With PBEsol+DMFT, we obtain for TiCoGe (P-62m, #189) a max. long-lived d moment (PM state) of 0.247 μB, a highest instantaneous on-site magnetic moment of the d electrons of 1.613 μB and a quasiparticle mass enhancement factor m*/mb of 1.378.